According to PBEsol on rescaled r2SCAN geometries, O bound to the Nb vacancy in Nb2N (diniobium nitride) in P-31m, No. 162 (O with 5 Nb and 2 N neighbors) (remark: not checked against measurements) has a binding energy of interstitial O to the vacancy (positive if they attract, without zero-point energy) of 1.19 eV and a binding energy of interstitial O to the vacancy (positive if they attract, with zero-point energy from r2SCAN) of 1.18 eV.

At the RPBE on rescaled r2SCAN geometries level, O bound to the N vacancy in N2TaTi in I41/amd, No. 141 (O with 3 Ta + 3 Ti + 2 N neighbours) (remark: not checked against measurements; the real crystal is probably full of vacancies, unlike this ideal one) shows a binding energy of interstitial O to the vacancy (positive if they attract, without zero-point energy) of 4.28 eV and a binding energy of interstitial O to the vacancy (positive if they attract, with zero-point energy from r2SCAN) of 4.34 eV.